First-principles data

Ta3ZnTe6 (space group P6322) was studied in r²SCAN, where its volume equals 26 Å³ per atom.

ScTiNb2C3N (space group P4/nmm) was studied in r²SCAN, where its formation energy equals -1.1 eV per atom.

Within r²SCAN, Zn2Ba4O (space group I4/mmm) is found to have a density of 4.72 g/cm³, an energy above competing phases of 70 meV/atom, a cohesive energy of 2.83 eV/atom and a states at Fermi level of 0.43 per eV per atom.

Within vdW-DF3-opt2, Tl4GeS3 (space group P21/m) is found to have a magnetic moment of 0.0 μB per atom.

Within HSE, β-strontium orthosilicate (space group P21/c) is found to have a computed band gap of 6.3 eV.

Within HSE, Nb3RbO8 (space group P21/m) is found to have a formation energy of -2.7 eV per atom.

Measurements on In0.5Al0.5N (alloy, wurtzite, P63mc) find an optical gap of 2.56 eV (film, sputtered on sapphire, degenerate n-type 10^20-10^21 cm-3, Burstein-Moss shifted). ordered In0.5Al0.5N (space group Pna21) was studied in r2SCAN+rVV10, where its computed least direct gap equals 2.04 eV.

Within r²SCAN, CsYIr4Ge2Si2 (space group P4/mmm) is found to have a density of 9.54 g/cm³, an energy above competing phases of 21 meV/atom, a cohesive energy of 5.82 eV/atom and a states at Fermi level of 0.35 per eV per atom.

Sc2Ir3Ga (space group Cmmm) was studied in r²SCAN, where its volume equals 16 Å³ per atom.

NpAgO4 (space group Cmmm) was studied in r²SCAN, where its volume equals 15 Å³ per atom.

Within r²SCAN, ZnNb5C4 (space group R3m) (spin-restricted) is found to have a formation energy of -0.6 eV per atom.

Within r²SCAN, Sn2Ir2LiGe2 (space group Cmce) is found to have a formation energy of -0.3 eV per atom.

Within r²SCAN, Cu3Ir (space group I4132) (remark: the magnetic order is undecided) is found to have a magnetic moment of 0.1 μB per atom.

SnAl4Zn7Ag4Te16 (space group P1) (spin-restricted) was studied in HSEsol, where its formation energy equals -0.5 eV per atom.

Al2Zn2Se5 (space group Cmc21) was studied in HSE, where its computed least direct gap equals 2.75 eV.

Ta20Si13 (space group C2/c) was studied in r²SCAN, where its computed band gap equals 0.0 eV.

Within r²SCAN, a (010)-oriented surface of Rh3CaGe2 (space group Imma) is found to have a surface energy of 1.6 J/m².

Ti30WMo6N39 (space group P3) was studied in r²SCAN, where its density equals 6.16 g/cm³, its energy above competing phases equals 37 meV/atom, its cohesive energy equals 6.48 eV/atom and its states at Fermi level equals 0.35 per eV per atom.

Within r²SCAN, CaBiMgO6As (space group Pnma) is found to have a formation energy of -2.2 eV per atom.

When Bi4Si3O12 (I-43d) is measured, the density is 6.76 g/cm³ (eulytite, calculated from X-ray cell). Within r2SCAN+rVV10, eulytine (bismuth orthosilicate) is found to have a density of 6.87 g/cm³, an energy above competing phases of -18 meV/atom and a cohesive energy of 5.32 eV/atom.

Within GGA-PBEsol, NaMo3O2N2 (space group P21/m) is found to have a bulk modulus of 224 GPa.

Hg2ZnBeS4 (space group I-4) was studied in HSE, where its computed band gap equals 2.1 eV.

ThSc2KTe2 (space group P4/mmm) was studied in r²SCAN, where its formation energy equals -0.9 eV per atom.

HfRaN2 (space group Pna21) was studied in r2SCANh, where its computed band gap equals 2.6 eV.

When IrTe2 (P-3m1) is measured, the bulk modulus is 126 GPa. Within r2SCAN+D4, IrTe2 (space group P-3m1) is found to have a bulk modulus of 61 GPa.

Within r²SCAN, Pd8Ir2Co5 (space group P-1) is found to have a largest atomic moment of 2.27 μB, a magnetisation of 0.83 T, a size of the spin polarisation at Fermi level of 44 % and a lead of parallel spins over the best other order of 20 meV per magnetic atom.

W35C36 (space group Cm) was studied in r²SCAN, where its density equals 15.24 g/cm³, its energy above competing phases equals 121 meV/atom, its cohesive energy equals 7.84 eV/atom and its states at Fermi level equals 0.16 per eV per atom.

Within r2SCAN+rVV10, a neutral Se vacancy in Al2Ba7Se9 (space group P312) is found to have a change of the net moment by a vacancy of 0.00 μB.

Within HSE, orthorhombic perovskite GaHoO3 (remark: 4f levels left out) is found to have a computed band gap of 5.8 eV.

Within r²SCAN, InAuO2 (space group P63/mmc) is found to have a shear modulus of 36 GPa and a Young's modulus of 99 GPa.

Cu4Ni20Ta4CsTe4 (space group P4/mmm) was studied in r2SCAN+rVV10, where its formation energy equals -0.2 eV per atom.

Within r²SCAN, a (221)-oriented surface of Ni4ZrAs2 (space group P42/mnm) is found to have a surface energy of 1.6 J/m².